[transition-state theory on rev-vdW-DF2//r²SCAN+rVV10] amorphous HfO2 with 6.7 OH per nm², reaction [C6H6N]* + GaCl3 → Cl* + [C6H6N]GaCl2 at a full inhibitor layer of aniline (bound by aniline + OH* → C6H6N* + H2O; 4.2 per nm²), 1.19 nm² cell, gas at 10 Pa (remark: not checked against measurements; from a constrained structure, not a true saddle; in the adsorbed product the ligand only bridges to the surface; one patch of a glass that a learned potential made; the top may be a constrained point on the way into the layer; with estimated vibrations): log₁₀ of the net reaction rate per surface site (s⁻¹) at 150 °C, side reactions ignored = -2.3, log₁₀ of the net reaction rate per surface site (s⁻¹) at 250 °C, side reactions ignored = -2.0, log₁₀ of the net reaction rate per surface site (s⁻¹) at 350 °C, side reactions ignored = -1.9
[transition-state theory on r²SCAN+rVV10] bare copper(111), reaction Ru(EtCp)(NC4H4) → C11H12NRu* + H* (by C-H scission; Ru(EtCp)(NC4H4) = (ethylcyclopentadienyl)(pyrrolyl)ruthenium) at a full inhibitor layer of aniline (bound by aniline → C6H6N* + ½ H2; 5.4 per nm²), less one molecule per cell,, 1.48 nm² cell, gas at 10 Pa (remark: not checked against measurements; assumes that the H is carried off; the top may be a constrained point on the way into the layer; with estimated vibrations): log₁₀ of the net reaction rate per surface site (s⁻¹) at 150 °C, side reactions ignored = -18.8, log₁₀ of the net reaction rate per surface site (s⁻¹) at 250 °C, side reactions ignored = -15.3, log₁₀ of the net reaction rate per surface site (s⁻¹) at 350 °C, side reactions ignored = -12.9
[transition-state theory on r²SCAN+rVV10] bare ruthenium(0001), reaction Hf(MeCp)2Me2 → Hf(MeCp)Me2* + MeCp* (Hf(MeCp)2Me2 = dimethylbis(methylcyclopentadienyl)hafnium) at a full inhibitor layer of butanethiol (bound by BuSH → C4H9S* + ½ H2; 5.7 per nm²), 1.57 nm² cell, gas at 10 Pa (remark: not checked against measurements; a surface atom is drawn up, over an unknown barrier; from a constrained structure, not a true saddle; the final products' energy is unknown; the top may be a constrained point on the way into the layer; with estimated vibrations): log₁₀ of the net reaction rate per surface site (s⁻¹) at 150 °C, side reactions ignored = -83.8, log₁₀ of the net reaction rate per surface site (s⁻¹) at 250 °C, side reactions ignored = -68.4, log₁₀ of the net reaction rate per surface site (s⁻¹) at 350 °C, side reactions ignored = -58.0
[transition-state theory on r²SCAN+rVV10] a-SiO2 (4.1 OH/nm²), reaction [C6H5O]* + HfCl4 → Cl* + [C6H5O]HfCl3 at a full inhibitor layer of phenol (bound by phenol + OH* → C6H5O* + H2O; 4.1 per nm²), 1.45 nm² cell, gas at 10 Pa (remark: not checked against measurements; one patch of a glass that a learned potential made; the slab has a lower form; with estimated vibrations): log₁₀ of the net reaction rate per surface site (s⁻¹) at 150 °C, side reactions ignored = -22.4, log₁₀ of the net reaction rate per surface site (s⁻¹) at 250 °C, side reactions ignored = -18.3, log₁₀ of the net reaction rate per surface site (s⁻¹) at 350 °C, side reactions ignored = -15.5
[transition-state theory on rev-vdW-DF2//r²SCAN+rVV10] bare tungsten(110), reaction [C5H14NSi]* + ZrCp(NMe2)3 → NMe2* + [C5H14NSi]Zr(C5H5)(NMe2)2* (ZrCp(NMe2)3 = (cyclopentadienyl)tris(dimethylamido)zirconium) at a full inhibitor layer of (dimethylamino)trimethylsilane (bound by SiMe3(NMe2) → SiC5H14N* + ½ H2; 2.0 per nm²), 1.48 nm² cell, gas at 10 Pa (remark: not checked against measurements; from a constrained structure, not a true saddle; the final products' energy is unknown; with estimated vibrations): log₁₀ of the net reaction rate per surface site (s⁻¹) at 150 °C, side reactions ignored = -36.4, log₁₀ of the net reaction rate per surface site (s⁻¹) at 250 °C, side reactions ignored = -30.8, log₁₀ of the net reaction rate per surface site (s⁻¹) at 350 °C, side reactions ignored = -27.0
[transition-state theory on r²SCAN+rVV10] TiN(111) fully covered by NH groups sitting where the next N atoms would be, reaction N-H* + Hf(NEtMe)4 → N-Hf(NEtMe)3* + HNEtMe (Hf(NEtMe)4 = tetrakis(ethylmethylamido)hafnium), 1.47 nm² cell, gas at 10 Pa (remark: this method missed its lab check on sticking probabilities; from a constrained structure, not a true saddle; with estimated vibrations): log₁₀ of the net reaction rate per surface site (s⁻¹) at 150 °C, side reactions ignored = -9.4, log₁₀ of the net reaction rate per surface site (s⁻¹) at 250 °C, side reactions ignored = -9.0, log₁₀ of the net reaction rate per surface site (s⁻¹) at 350 °C, side reactions ignored = -8.7, log₁₀ of the net reaction rate per surface site (s⁻¹) at 450 °C, side reactions ignored = -8.5